## hexagonal Ba$_2$TlPCl$_2$(11$\bar{2}$0) surface (space group P$\bar{6}$m2), 6.7 Å thick film
PET-OMAD-S (machine-learned potential) results
surface energy γ: 0.4 J/m²

## tetragonal MgSc$_2$Hf(110) surface (space group P4/mmm), 4.5 Å thick film
WC results
remark: doubtful: it includes the strain energy of another functional's geometry
surface energy γ: 1.3 J/m²

## tetragonal Cd$_4$SnSe$_5$(100) surface (space group I4/mmm), 6.0 Å thick film
PET-MAD-S 1.6 (machine-learned potential) results
surface energy γ: 0.6 J/m²

## hexagonal La$_2$CuZnSi$_2$(11$\bar{2}$0) surface (space group P$\bar{6}$m2), 8.3 Å thick film
optPBE-vdW results
remark: doubtful: it includes the strain energy of another functional's geometry
surface energy γ: 1.3 J/m²

## TaPd2Cu (space group I4/mmm), (100) surface, 7.7 Å film
EAM (force field) results
surface energy γ: 1.7 J/m²

## tetragonal CaNiAgGe(100) surface (space group P4/nmm), 9.8 Å thick film
DFT-HSE06 results
remark: doubtful: it includes the strain energy of another functional's geometry
surface energy γ: 0.7 J/m²

## tetragonal Al$_2$SbBi(110) surface (space group I$\bar{4}$2d), 17.7 Å thick film
DFT-HSE06 results
surface energy γ: 0.5 J/m²

## orthorhombic YTaN$_2$(010) surface (space group Pnma), 6.4 Å thick film
DFT-PBEsol results
surface energy γ: 2.2 J/m²